First-principles data

crystal, space group, case, functional, remark, formation energy E_f [eV]
monoclinic Sn2Mg2GeO8, #12, "V_O⁰ (next to 3 Mg and 1 Sn), 26-atom supercell, referenced to the pure elements", DFT (PBEsol), -, 3.86
SrSi2-type barium disilicide, -, "Ag_i⁰, supercell of 48 atoms, under barium-rich conditions", HSE06 hybrid DFT, doubtful: it includes the strain energy of another functional's geometry, 2.59
tetragonal InPt2Mg, #139, "Pt_Mg⁰, 32-atom supercell, referenced to the pure elements", rev-vdW-DF2, -, 0.86
HfSn3S8, Pm, "neutral S vacancy (site 4 of 8), 24-atom cell, from the pure elements", rVV10, -, 1.41
rhombohedral ZnCd7SeTe7, #160, "Te_Cd⁰ (site 3 of 7), 48-atom supercell, referenced to the pure elements", DFT (PBEsol), -, 2.20
monoclinic InScN2, #15, "N_i⁰, 32-atom supercell, referenced to the pure elements", r2SCAN meta-GGA, -, 3.72
trigonal Ga2In4Te3Se3, #156, "Ga_Se⁰ (site 2 of 3), 36-atom supercell, referenced to the pure elements", DFT-LDA, doubtful: it includes the strain energy of another functional's geometry, 2.76
tetragonal Rh2PdSe4, #141, "V_Pd⁰, 28-atom supercell, referenced to the pure elements", SCAN, doubtful: it includes the strain energy of another functional's geometry, 0.86
triclinic Sc3Si5, #1, "H_i⁰, supercell of 32 atoms, under silicon-rich conditions", r²SCAN+D3(BJ), -, 0.26
monoclinic Ga2InP3, #3, "V_P⁰ (next to 3 Ga and 1 In), 24-atom supercell, referenced to the pure elements", r²SCAN+rVV10, -, 3.02
tetragonal Ir4LaB4, #86, "H_i⁰, 36-atom supercell, referenced to the pure elements", DFT (PBEsol), -, 0.60
Ba2La2NiTe2O12, R-3, "neutral Ni interstitial, 38-atom cell, from the pure elements", HSE06 hybrid DFT, doubtful: it includes the strain energy of another functional's geometry, 3.20